Simulation summary

an O vacancy with added N near the interface of amorphous SiO2 on amorphous InGaZnO4 (model 2), 0.5 Å into the amorphous SiO2 from interface 2 by TASK (remark: one site in one model; includes a wider rearrangement of the stack; the same calculation in HSE06 missed its lab check) => (+3/+2) charge transition level above the VBM of amorphous InGaZnO4 0.32 eV, (+2/0) charge transition level above the VBM of amorphous InGaZnO4 0.80 eV
C on O's site with added H near the interface of amorphous Al2O3 on amorphous InGaZnO4, 2.8 Å into the amorphous InGaZnO4 from interface 1 by HSE06 (remark: one site in one model; a metastable level; the glass itself may hold the carrier; includes a wider rearrangement of the stack; an unsure charge correction; its depth differs with its charge; this method missed its lab check) => (+4/+3) charge transition level above the VBM of amorphous InGaZnO4 1.86 eV